Calculated properties

| formula | symmetry | system | experiment | theory | remark | result |
|---|---|---|---|---|---|---|
| InGaNAs | P3m1 | neutral N vacancy, 36-atom cell, from the pure elements | - | GGA-PBE | doubtful: it includes the strain energy of another functional's geometry | E_form 1.16 eV |
| TiW4 | C2/m | - | - | PET-OMat-S (machine-learned potential) | - | V/N 16.1 A^3/atom |
| trigonal ordered Mg0.5Zn0.5O (11-20) | P3m1, No. 156 | d_slab = 6.5 Å | Mg0.5Zn0.5O (alloy): band gap 4.5 eV (film) | GGA-PBEsol | - | calculated electronic band gap 2.25 eV |
| Zn2SSe | P3m1 | (11-20) surface, 7.7 Å film | - | HSE06@PBE | - | calculated E_g^dir 3.566 eV |
| tetragonal cobalt(II) chloride | I-42d, No. 122 | Bi-on-Co substitution, substitution level 1/10 | - | GGA-PBE | - | ΔE_sub 0.39 eV |
| orthorhombic HfSnO4 | Cmmm, No. 65 | N-on-O substitution (next to 2 Hf and 1 Sn), 12.5% N doping, -0.8% biaxial strain in the (010) plane ({110} in the parent tetragonal cell) | - | GGA-PBE | - | total spin magnetic moment of the cell 1 Bohr magnetons; max. atomic spin moment m_s 0.700 Bohr magnetons |
| orthorhombic CuSn4 (110) | Ccce, No. 68 | d_slab = 11.3 Å | - | r²SCAN | - | work function 4.27 eV |
| orthorhombic Mg5ZnO6 | Cmmm, No. 65 | neutral vacant O site (site 3 of 4), 24-atom supercell, referenced to the pure elements | - | SevenNet-l3i5 (machine-learned potential) | - | E_form 5.45 eV |
| trigonal barium antimonate | P-31m, No. 162 | Sr-on-Ba substitution, substitution level 1/6 | - | PET-OMat-S (machine-learned potential) | - | ΔE_sub 0.08 eV |
| germanium monosulfide | - | nanosheet | - | PBE0@PBE | - | electron affinity χ 2.77 eV |
| W2MoVS8 | Pmm2 | Bi substituting for W (site 2 of 2), 1 in 4 | - | LDA | doubtful: the average over energy may be far from the value at the Fermi level itself, and can even change the other way | density of states N(E) averaged over approximately E_F ± 0.4 eV 0.279 states/eV per atom |
| tetragonal ordered Mo0.5W0.5O3 | P4mm, No. 99 | neutral vacant O site (next to 1 W), supercell size: 32 atoms | - | GGA-PBE | doubtful: the moment doesn't fit the electron count, so bands are partly filled on this k-mesh | calculated maximum gap around the Fermi energy 0.267 eV; calculated energy gap between occupied and unoccupied states 0.000 eV |
| hexagonal NbMoS4 | P-6m2, No. 187 | Bi-on-S substitution (next to 3 Mo), with 25% bismuth | - | PBE+D3(BJ) | - | density of states N(E) averaged over approximately E_F ± 0.4 eV 0.622 states/eV per atom |
| monoclinic ordered BiSbS1.5Te1.5 | Cm, No. 8 | nanosheet, 2 ML | - | HSE06@PBE | - | calculated E_g^dir 0.810 eV |
| orthorhombic yttrium trifluoride (010) | Pnma, No. 62 | d_slab = 3.5 Å | - | SevenNet-l3i5+D3(BJ) (machine-learned potential) | - | surface energy 0.59 J/m2 |
| rhombohedral B2NP (11-20) | R3m, No. 160 | d_slab = 8.7 Å | - | optB88-vdW | - | electron affinity χ 4.59 eV |
| orthorhombic AuIn2Sn2 (010) | Fmm2, No. 42 | d_slab = 9.7 Å | - | GGA-PBEsol | - | surface energy 0.45 J/m2 |
| 4H-lead(II) iodide | - | nanosheet, 2 ML | - | PBE+D3(BJ) | - | average nearest-neighbor distance 3.242 Å; out-of-plane distance between the outermost atoms 10.83 Å; avg. interlayer spacing 7.032 Å |
| rhombohedral InGaO3 (0001) | R-3, No. 148 | d_slab = 18.6 Å | - | PBEsol+D3(BJ) | - | electron affinity χ 4.27 eV |
| rock salt thallium(I) chloride | Fm-3m, No. 225 | neutral vacant Cl site, 32-site supercell, μ_Tl at the Tl-rich limit | - | PET-OMat-S (machine-learned potential) | - | E_form 0.54 eV |
| SiGe3 | P-4m2 | - | - | GGA-PBE | - | shear modulus (VRH average) 51.69 GPa; Young's modulus E in the Hill approximation 123.5 GPa; ΔE_mix vs. Fd-3m Ge and Fd-3m Si 15.99 meV atom⁻¹; Poisson's ratio (Voigt–Reuss–Hill average) 0.194; aggregate compressional wave velocity V_P 5.517 km/s; transverse acoustic velocity v_T in polycrystalline form 3.398 km/s |
| ilmenite-type zinc metatitanate (0001) | R-3, No. 148 | d_slab = 4.7 Å | - | GGA-PBE | - | average nearest-neighbor distance 1.900 Å; film thickness (nucleus to nucleus) 2.955 Å; minimum nearest-neighbour distance 1.899 Å |
| orthorhombic ordered In0.5Al0.25Ga0.25As0.25Sb0.75 | Amm2, No. 38 | - | - | LAK | - | ΔE_f -0.30 eV per atom |
| orthorhombic ordered Cs0.25K0.75AgO | Imm2, No. 44 | - | - | LDA | - | ΔE_f -0.88 eV per atom |